Task: estimate the DFT-PBE result for F3KV (P6_3/m).
Answer: E_form -2.59 eV/atom

Q: What does DFT-r2SCAN give for Au2Ca (I4/mmm) (no spin)?
A: The E_form is -0.71 eV/atom.

Task: estimate the DFT-PBE result for F8IrPd (P42_12).
Answer: E_form -1.38 eV/atom

Q: What does DFT-r2SCAN give for B2S3 (Cc)?
A: The E_form is -0.42 eV/atom.
As measured, B2S3 (phase not stated) has a formation enthalpy of -240.6 kJ/mol (298 K).

Q: What does r2SCAN+rVV10 give for As2Cu4Eu (R-3m)?
A: The E_form is -0.46 eV/atom.

Q: What does r2SCAN+rVV10 give for F6IrNO2 (P2/m)?
A: The E_form is -1.27 eV/atom.

Q: What does r2SCANh give for GaGeNa3O5 (P2_1/c)?
A: The E_form is -2.00 eV/atom.

Task: estimate the r2SCAN+rVV10 result for InKP (C2/m).
Answer: E_form -0.54 eV/atom

Q: What does r2SCAN+U give for LiNi4O5 (C2/m)?
A: The E_form is -1.32 eV/atom.

Q: What does DFT-r2SCAN give for N4Sr2Zn2Zr (R-3m)?
A: The E_form is -0.91 eV/atom.

Task: estimate the DFT-PBE result for ClO4PbRe (Pmn2_1).
Answer: E_form -1.55 eV/atom

Task: estimate the DFT-r2SCAN result for HoInNi (P-62m).
Answer: E_form -0.57 eV/atom

Task: estimate the DFT-r2SCAN result for CuGe4P3 (Pc).
Answer: E_form -0.10 eV/atom

Task: estimate the DFT-PBE result for Ga5Y3 (Fdd2).
Answer: E_form -0.56 eV/atom

Task: estimate the DFT-r2SCAN result for La2Sn3Sr3 (Cmcm).
Answer: E_form -0.79 eV/atom

Task: estimate the DFT-r2SCAN result for Zr5AgIn3 (P63/mcm).
Answer: E_form -0.31 eV/atom

Q: What does DFT-r2SCAN give for Ag3O4P (P6_3mc)?
A: The E_form is -1.22 eV/atom.
In experiments on Ag3O4P (cubic, P-43n), the formation enthalpy is -990 kJ/mol (298 K).

Task: estimate the DFT-r2SCAN result for MoNa2O6Tc (P-1).
Answer: E_form -2.02 eV/atom

Task: estimate the HSE06+D3 result for ClO2SbZn (P2_1/m).
Answer: E_form -1.37 eV/atom

Task: estimate the DFT-r2SCAN result for U2AsS (R-3m).
Answer: E_form -1.48 eV/atom

Task: estimate the r2SCAN+rVV10 result for As7K4Li3O42Te7 (P312).
Answer: E_form -1.45 eV/atom

Q: What does DFT-r2SCAN give for Na3Ru4Ge4 (I-43m)?
A: The E_form is -0.15 eV/atom.

Q: What does DFT-r2SCAN give for La3ZrSb5 (P63/mcm)?
A: The E_form is -1.23 eV/atom.

Q: What does DFT-PBE give for Br6K2Ti (Fm-3m)?
A: The E_form is -1.47 eV/atom.
Experiment gives Br6K2Ti (phase not stated) a formation enthalpy of -1493 kJ/mol.